DFT results

formula; functional; remark; vacuum work function of the separated metal slab [eV]; unrelaxed W_sep [J/m2]
amorphous ZrO2 with a largely disordered NbNi metal gate, with 2 interfacial O atoms per nm²; r2SCAN meta-GGA; a learned potential made the glass; 4.244; 3.435